Simulation summary

Crystal  Space group  Theory  Energy of mixing from TiO2 and VO2 in the I41/amd structure [meV/atom]
O4TiV  #119  CHGNet 0.3.0 (machine-learned potential)  2.960